Computed values

Compound; Space group; Case; Theory; Remark; Result
non-crystalline SiOₓ of composition x = 1.5 (Si44O66 cell); -; reaction Si-Si + HCl → Si-Cl + H-Si of one molecule with one Si-Si bond, at one 2.31 Å bond picked as typical, with the attacked Si bonded to 1 O and 3 Si, and the leaving Si to 3 O and 1 Si at angles of 105°, 111° and 116° to the bond; rev-vdW-DF2 on r2SCAN+rVV10 geometries; "barely checked against measurements; the glass is a bond-switching model; other bonds change too; probably about 0.2 eV too low, to judge by coupled cluster on molecules"; "transition-state energy relative to the gas-phase molecule and pristine glass 1.49 eV; ΔE‡ relative to the molecule's lowest minimum beside the bond 1.74 eV"
monolayer ZrSSe on monolayer GaSe, Se-Zr-S from the bottom, in AbbA BaC stacking; -; sites lettered from the bottom, anions in capitals, strained to a common lattice; rev-vdW-DF2 with spin-orbit coupling; not checked against measurements; "valence-band maximum (VBM) energy referenced to the upper vacuum level, at a fraction 0.14 of the path from Γ to K -5.848 eV; contribution of layer 1 from the bottom to the valence band maximum 82 %; contribution of layer 2 from the bottom to the valence band maximum 18 %; E_CBM at M w.r.t. the vacuum above the top surface -5.295 eV; layer 1 character of the conduction-band minimum (bottom layer = 1) 1 %; layer 2 character of the conduction-band minimum (bottom layer = 1) 99 %"
loss of one H atom from adsorbed H2O2 to the Co(0001) surface, leaving OOH* and H*; -; -; harmonic transition-state theory on r2SCAN+rVV10//rev-vdW-DF2; "the same calculation in rev-vdW-DF2 missed its lab check on barriers; only an estimate, as no saddle converged; a reactant or product has no intact minimum; further bonds break past the saddle"; "log10 kf(200 °C) in s⁻¹ 6.0; log10 kf(300 °C) in s⁻¹ 7.3; log10 kf(400 °C) in s⁻¹ 8.1; log10 of the reaction probability per incident gas molecule at 300 °C -2.4"
bulk crystalline CuCl; F-43m; etch reaction CuCl(s) + iPrOH(g) → Cu(OiPr)(g) + HCl(g); ωB97M-V//r2SCAN+rVV10; only r2SCAN+rVV10 has a lab check's verdict; ΔE_rxn per atom removed (overall reaction) 3.77 eV
InMe3 adsorbed on bare InAs(110); -; coverage 0.64 per nm², intact; r2SCAN+rVV10; "partly dissociated, with a bond stretched by over 18%; at best metastable, as a reacted form is lower in r2SCAN+rVV10"; "sum of the net atomic Bader charges over the adsorbate 0.01 e; vacuum level shift upon adsorption -0.39 eV"
non-crystalline Ta3N5; -; one He atom, at one cell's lowest site, centred 2.82 Å from the nearest atom of the undisturbed glass, closest contact He to N 2.84 Å, at rest; r2SCAN+rVV10; a learned potential made the glass; "highest harmonic frequency from the guest-only partial Hessian 220 cm^-1; harmonic wavenumber ν̃ of the 2nd highest guest mode in a rigid glass matrix 150 cm^-1; 3rd highest harmonic frequency of the guest (host atoms fixed) 100 cm^-1"
amorphous ternary oxide containing gallium and zinc in a mole ratio of 1 to 5; -; "Ga atom (bonded to 4 O; 3.49 Å from the defect) at interstitial H (charge -1; as H on metal; nearest metals Zn at 1.6 Å, Zn at 1.7 Å, Zn at 3.1 Å, Zn at 3.5 Å and Ga at 3.5 Å)"; DFT-r2SCAN; "such values missed their lab check; a learned potential made the glass; usually not the lowest form at this charge; includes a lasting rearrangement of the glass"; "C_Q (e²qQ/h) of ⁷¹Ga -17.0 MHz; η (EFG) 0.52"
amorphous InGaZnO_x (In/Ga/Zn molar ratio 2/1/1); -; "In atom (with a share of the trapped electrons; neighbours O at 2.11, 2.12, 2.13 and 2.18 Å; nearest metal Zn at 2.83 Å; 2.09 Å from the defect) at an O vacancy (charge 0; the missing O was bonded to 3 In and 1 Zn; nearest metals Zn at 1.5 Å, In at 2.1 Å, In at 2.1 Å, In at 2.6 Å and In at 3.5 Å)"; DFT-r2SCAN; "not checked against measurements; a learned potential made the glass; it may ionize in a larger cell; with the core hole its sign may differ"; "ΔEB(In 1s, initial state) with respect to the pristine-film In average 0.11 eV; initial-state contribution to the In 1s binding energy shift, referenced to the same atom with no defect present 0.22 eV"
diffusion of the interstitial N along the coincidence interface of C54 TiSi2(001) with Ru(0001); -; matched at 1:3 surface cells, rotated by 29.9°, Ru strained by 2% and 1.4%, with a the shortest axis and c the longest; DFT-PBEsol; "the same calculation in r2SCAN missed its lab check; an idealized interface"; "barrier height for diffusive migration along [110] 0.65 eV; migration energy in the plane, orthogonal to [110] 0.73 eV; excess migration barrier over bulk for the easiest direction -0.16 eV; migration barrier in the easiest direction minus the bulk's, plus the segregation energy -0.50 eV"
dissociation of adsorbed cyclo[C(O)CCH2CHCHCCHCH] into cyclo[C(O)CCHCHCHCCHCH]* and H* on Rh(100); -; -; RPBE//rev-vdW-DF2; not checked against measurements; reaction energy for separately adsorbed reactants and products 0.05 eV
AlN; -; Re atom occupying an Al lattice site (Re_Al), net spin 0 μB at charge +4 and 1 μB at charge +3; DFT-r2SCAN; "an unsure charge correction; one charge would lose its carrier to a band; such barriers missed their lab check, and real ones can be far lower"; "classical activation energy for hole capture at charge +3, from the CC diagram 0.36 eV; non-radiative hole-capture barrier by Marcus theory, starting from charge state +3 0.36 eV"
amorphous ternary oxide containing indium and zinc in a mole ratio of 2 to 1; -; "In atom (with a share of the trapped electrons; neighbours O at 2.05, 2.08 and 2.14 Å; nearest metal In at 2.78 Å; 5.04 Å from the defect) at interstitial H (charge -1; as a hydroxyl; nearest metals Zn at 2.4 Å, In at 2.5 Å, Zn at 2.8 Å, Zn at 2.8 Å and Zn at 2.9 Å)"; HSE06 on r2SCAN geometries; "such values missed their lab check, which had only other elements; a learned potential made the glass; it may ionize in a larger cell; metals trap two of the electrons, and in HSE06 such forms are almost never as stable as charge +1; includes a lasting rearrangement of the glass"; "¹¹⁵In NMR quadrupolar coupling parameter C_Q -214 MHz; η (EFG) 0.85"
tetragonal ordered Mg0.5Zn0.5Se; P-4m2, No. 115; Bi atom occupying a Se lattice site (Bi_Se), an ordered alloy; r2SCAN+rVV10 with HSE06 band edges; this method missed its lab check on levels; "ZPL position for hole capture by a center of charge -1 1.83 eV; E_rel (h⁺ capture at q = -1) 0.44 eV; ⟨ħω⟩ (h⁺ capture, initial q = -1) 27 meV; lower-bound estimate of the Huang–Rhys parameter S for hole trapping in charge state -1 16.3; classical hole capture barrier (q = -1) 1.09 eV; emission FWHM at 300 K for hole capture in charge state -1 0.37 eV"
oxidative addition reaction CoCl2 + CH3OH → CoH(CH3O)Cl2 in the gas phase; -; -; ωB97X-D3(BJ); -; "Hirshfeld partial charge on the Co atom of the first reactant 0.44 e; second reactant's reacting O–H bond length 0.96 Å; Mayer bond order of the reacting O-H bond in the second reactant 0.98; Hirshfeld charge on O in the second reactant -0.26 e"
amorphous ternary oxide containing indium and zinc in a mole ratio of 5 to 1; -; "O atom (neighbours In at 2.13 Å (which has 5 O), In at 2.16 Å (5 O), In at 2.28 Å (6 O), In at 2.38 Å (5 O); 2.61 Å from the defect) at interstitial H (charge -1; as H on metal; nearest metals In at 1.9 Å, In at 1.9 Å, In at 2.3 Å, In at 3.0 Å and Zn at 3.6 Å)"; HSE06 ΔSCF on r2SCAN geometries; "not checked against measurements; a learned potential made the glass; usually not the lowest form at this charge; without the cell's charged background, about 0.2 eV higher per unit of positive charge"; O 1s core-level binding energy shift relative to the O average in the defect-free film -0.44 eV
interstitial O near the interface of amorphous HfO2 on amorphous In3GaZn2O8; -; 0.8 Å into the amorphous HfO2 from interface 2, bonded to 3 Hf + 1 Zn at charge 0, bonded to 3 Hf + 1 Zn at charge -2; DFT-HSE06; "one site in one model; this method missed its lab check"; isotropic hyperfine coupling constant A_iso of the 17O nucleus with the most spin density, charge state -1 -69.2 MHz
reaction Ru(cyclo[CH2CHCHCHCHCH])(PhEt)* → Ru(PhEt)* + cyclo[CH2CHCHCHCHCH]* on Ru(0001); -; PhEt: ethylbenzene; harmonic transition-state theory on optB88-vdW//rev-vdW-DF2; "the same calculation in rev-vdW-DF2 missed its lab check on barriers; an adsorbate's ring lies on the surface, and has nearly left its metal; only an estimate, as no saddle converged"; "log10 kf(200 °C) in s⁻¹ 11.1; log10 kf(300 °C) in s⁻¹ 11.5; log10 kf(400 °C) in s⁻¹ 11.9"
MgO; -; vanadium atom occupying a Mg lattice site, net spin 2 μB at charge +1 and 3 μB at charge 0; DD-r2SCAN; such values missed their lab check; "full width at half maximum of the emission band at 0 K for electron capture at charge +1 0.80 eV; emission FWHM at 0 K for hole capture in charge state 0 0.78 eV"
ferroelectric orthorhombic HfO2; -; Mg-La pair (Mg_Hf–La_Hf), in its lowest form at each charge; DD-r2SCAN; "the pair may not be bound; not checked against measurements"; "(-1/-3) charge transition level above the VBM 2.12 eV; pressure coefficient of the energy separation from the VBM up to the (-1/-3) level 15 meV/GPa; rate of change with pressure of EC − ET for the (-1/-3) level -3 meV/GPa"
beta-Si3N4; P63/m; Ag on Si's site, charge -2, spin 1/2, about Cs symmetry, nucleus: Ag with 4 N at 2.04 to 2.09 Å, part of the defect and with the most spin; PBEsol on HSE06 geometries; -; spin-up minus spin-down electron count in the atom's Voronoi cell 0.366 electrons
aqueous conversion of [Zr(C2H4NO2)(OH)(H2O)4]²⁺ (pentagonal bipyramidal, singlet, ligand bound by 1 O on N and 1 carbonyl O, protonated at amide N) to [Zr(C2H4NO2)(OH)(H2O)5]²⁺ (dodecahedral, singlet, ligand bound by 1 O on N and 1 carbonyl O, protonated at amide N); -; "balanced by liquid water; ligand, in any protonation state: acetohydroxamate"; LC-ωPBE-D3(BJ)/SMD//B3LYP-D4 with no outer waters; not checked against measurements; standard Gibbs free energy change at 25 °C 25.6 kJ/mol
amorphous ternary oxide containing indium and gallium in a mole ratio of 1 to 1; -; "O atom (bonded to 2 In and 1 Ga; 2.29 Å from the defect) at an O vacancy holding two H (charge +2; as one H on metal and a hydroxyl; the missing O was bonded to 3 Ga; nearest metals Ga at 1.9 Å, Ga at 2.0 Å, Ga at 2.4 Å, In at 3.3 Å and Ga at 3.3 Å)"; DFT-r2SCAN; "such values missed their lab check; a learned potential made the glass"; "¹⁷O quadrupolar coupling constant C_Q -3.57 MHz; η (EFG) 0.78"
oxidative addition reaction RhCl3 + N2H4 → Rh(NH2)2Cl3 in the gas phase; -; -; ωB97X-D3(BJ); a ground state's spin is unsure; Hirshfeld partial charge on the Rh atom of the first reactant 0.47 e
the reaction WO2Cl2* → WOCl2* + O* on Si-terminated tetragonal WSi2(112) precovered with 5.6 I per nm²; -; 1.24 nm² cell; harmonic transition-state theory on RPBE//rev-vdW-DF2; "the surface itself rearranges; counts from the reactant's rearranged layer; the top may be too high, as its layer is in a higher form than the reactant's; may include a further rebuilding of the surface; may be too fast, as any rise to the separated fragments isn't counted"; decadic logarithm of the reactive sticking coefficient at 300 °C in the absence of blocking by the layer -25.5